Task: estimate the PBEsol result for NiSbTe4 (P2/m) (remark: doubtful: it includes the strain energy of another functional's geometry).
Answer: energy of formation -0.09 eV/atom

Task: estimate the PET-OMAD-S (machine-learned potential) result for Ge2BiSb3Te8 (Pm).
Answer: energy of formation -0.03 eV/atom

Task: estimate the r²SCAN+rVV10 result for Sc2O3 (R-3).
Answer: energy of formation -3.83 eV/atom
As measured, Sc2O3 (C-type (bcc), Ia-3) has a formation enthalpy of -1909 kJ/mol, or -3.957 eV/atom (298.15 K).

Task: estimate the r²SCAN result for IrCuAl4 (P4/mmm).
Answer: energy of formation -0.41 eV/atom

Q: What does LDA give for InGa2Sb3 (P63mc)?
A: The energy of formation is -0.10 eV/atom.

Q: What does r²SCAN+rVV10 give for Ti3Ge (Pm-3n) (remark: doubtful: it includes the strain energy of another functional's geometry)?
A: The energy of formation is -0.45 eV/atom.

Task: estimate the PBEsol result for BaAl2PbO6 (I-42m).
Answer: energy of formation -2.27 eV/atom

Task: estimate the TPSS result for BiSb (R3m).
Answer: energy of formation -0.01 eV/atom